| Compound | Space group | Functional | Calculated E_gap [eV] | experiment |
|---|---|---|---|---|
| monoclinic Mg2RhHfTaO8 | C2 | HSE06 | 4.0 | - |
| hexagonal lithium tantalum niobium oxide Li2TaNbO4 | P-6m2 | G0W0 with spin-orbit coupling | 2.3 | - |
| LiRaBiTe3 | Cmcm | HSE06 | 1.6 | - |
| BaIr4Al4 | I4/mmm | r²SCAN+rVV10 | 0.0 | - |
| triclinic strontium beryllium indium iodide Sr3BeIn8I32 | P1 | optB86b-vdW | 1.5 | - |
| CoAlO3 | R3c | PBE0 | 4.7 | - |
| orthorhombic strontium tantalum oxide SrTa2O6 | Pbcn | HSE06 | 6.0 | SrTa2O6 (phase not stated): band gap 4.4 eV (powder) |
| Hg2(SH)SCl | P21/m | HSE06+D3 | 1.7 | - |